HSE gives a H interstitial (Hᵢ) in hexagonal molybdenum(IV) telluride a distance from the H atom to its nearest neighbour, Mo (charge +1) of 1.99 Å and a distance from the H atom to its nearest neighbour, Mo (charge 0) of 1.88 Å.